Formula; Symmetry; Case; Method; Result; experiment
NiO; No. 129; at the lattice parameters of SnO; LDA+U; net magnetization 0.66 μB per atom; -
rutile TiO2; -; +2% [100] uniaxial strain; GFN1-xTB (tight binding); theoretical smallest valence-to-conduction band gap at the same k-point 1.471 eV; unstrained TiO2 (rutile, P42/mnm): smallest direct gap = 3.2 eV